Calculations on RbBa2IO6 [R-3] with r2SCAN shifted to the HSE06 gap yield a refractive index at 589 nm (E ⊥ c) of 1.83 and an index of refraction for c-polarized light (589 nm) of 1.82. Calculations on La4Cu3Bi8 [P-4m2] with r2SCAN+rVV10 yield a reflectivity (450 nm) of 49 %, a reflectivity (550 nm) of 46 %, a reflectivity (633 nm) of 45 % and a reflectivity (650 nm) of 45 %. Calculations on the potassium zinc plutonium sulfide KZnPuS3 [Cmcm] with r2SCAN+rVV10 yield a magnetic moment at the Pu site of 4.74 μ_B. With r²SCAN, we obtain for the scandium nickel silicide ScNi2Si2 [I4/mmm] an unscreened Drude plasma frequency ħω_p of 5.09 eV, a smallest principal Drude plasma energy ħω_p of 4.44 eV, a ħω of the lowest plasmon of 18.27 eV, a quasi-static Q_LSPR (−ε_1/ε_2) at 633 nm of 0.09, an opaque-surface solar absorptance α_sol of 42 % and a VLT (10 nm film) of 39 %. Calculations on the barium strontium telluride BaSrTe2 [P4/mmm] with r2SCAN+rVV10 yield an electron band mass of 0.37 m_0. Calculations on Ba8PdPt4 intermetallic [Cm] with r²SCAN yield an EFG V_zz (Pd) of 4.26 ×10²¹ V/m², a Pd-site field-gradient asymmetry parameter of 0.10, a Pd quadrupolar coupling magnitude of 68.0 MHz and a frequency of the uppermost Pd NQR line of 20.4 MHz. Calculations on CaRh3GaSn intermetallic [P-6m2] with r²SCAN yield an interband contribution to ε_2 at 0.5 eV of 30, an interband contribution to ε_2 at 0.75 eV of 46, an interband contribution to ε_2 at 1 eV of 31, an interband contribution to ε_2 at 1.25 eV of 23, an interband contribution to ε_2 at 1.5 eV of 21 and an interband contribution to ε_2 at 2 eV of 17. With r2SCAN+rVV10, we obtain for La4SbP2Se [P2/m] an elastic stiffness constant C44 of 57.7 GPa, an elastic stiffness constant C55 of 57.8 GPa, an elastic stiffness constant C66 of 43.6 GPa, an elastic stiffness constant C15 of -21.5 GPa, an elastic stiffness constant C25 of 20.6 GPa and an elastic stiffness constant C35 of 0.1 GPa. Calculations on the thallium indium selenide TlIn5Se7 [P2_1/m] with r2SCAN+rVV10 yield an elastic stiffness constant C11 of 74.0 GPa, an elastic stiffness constant C12 of 28.1 GPa, an elastic stiffness constant C13 of 28.6 GPa, an elastic stiffness constant C22 of 83.6 GPa, an elastic stiffness constant C23 of 29.2 GPa and an elastic stiffness constant C33 of 57.4 GPa. Calculations on C9H5NO3 [Pbcn] with r2SCAN+rVV10 yield an occupation n_2p per N atom of 2.3 and a mean energy of the filled nitrogen 2p states measured from the valence band edge of -6.94 eV. With r²SCAN, we obtain for SrPd2SnSb [P4/nmm] a Sr-4d N(E_F) per eV per Sr atom of 0.41, a Pd-4d N(E_F) per eV per Pd atom of 0.30, a Sn-5s N(E_F) per eV per Sn atom of 0.084, a Sn-5p N(E_F) per eV per Sn atom of 0.37, a Sb-5s N(E_F) per eV per Sb atom of 0.037 and a Sb-5p N(E_F) per eV per Sb atom of 0.63. With r²SCAN, we obtain for Y12Co6Sn intermetallic [Im-3] a mean Bader atomic volume of yttrium of 20.0 Å^3, a mean Bader atomic volume of cobalt of 26.3 Å^3 and a mean Bader atomic volume of tin of 48.2 Å^3.